Simulation summary

Within DFT-r2SCAN, CaMg₂Sn₃ (space group Cmmm) is found to have a modulus of rigidity (G) of 18.6 GPa, an elastic modulus of 49.4 GPa, a Poisson's coefficient ν of 0.33, a mass per unit volume of 4.99 g/cm^3, a bulk modulus −V(∂P/∂V) of 47.1 GPa and an elastic anisotropy (universal index) of 0.40. Within r2SCAN+SOC, Ga2GeO5 (space group Pnnm) is found to have a valence-band spin splitting of 0.00 meV, a valence-band spin-splitting coefficient α of 0.00 eV Å, a conduction-band spin splitting of 0.00 meV and a coefficient α of the linear-in-k spin splitting in the conduction band of 0.00 eV Å. Within DFT-HSE06, Ca₂PaPuN₄ (space group P2/m) is found to have a calculated band gap in one spin channel of 2.51 eV. SrAs2O6 (space group P63/mcm) was studied in DFT-r2SCAN, where its electric field gradient V_zz at Sr equals -9.03 ×10²¹ V/m², its quadrupole asymmetry parameter for strontium equals 0.00, its magnitude of C_Q(Sr) equals 66.6 MHz, its highest nuclear quadrupole resonance frequency of strontium equals 11.1 MHz, its electric field gradient V_zz at As equals 1.01 ×10²¹ V/m² and its quadrupole asymmetry parameter for arsenic equals 0.00. Within DFT-r2SCAN, Sr₁₆Cu₈O₂₃ (space group P1̄) is found to have an average volume per atom of 14.8 Å^3/atom. In₄As₃Te (space group I4̄2m) was studied in r2SCAN+rVV10, where its density of states at the Fermi level with spin-orbit coupling equals 0.30 per eV per atom. Within DFT-r2SCAN, Cu₂Ta₄O₁₁ (space group C2/c) is found to have a per-atom electron population of the occupied Cu(3d) states of 9.7, a band center ε_3d − E_VBM of occupied Cu states of -1.17 eV, a per-atom electron population of the occupied Ta(5d) states of 2.3, a band center ε_5d − E_VBM of occupied Ta states of -6.01 eV, a per-atom electron population of the occupied O(2p) states of 4.9 and a band center ε_2p − E_VBM of occupied O states of -4.78 eV. Within DFT-HSE06, C3H10Br3NSn (space group P21) is found to have a calculated E_gap of 3.22 eV.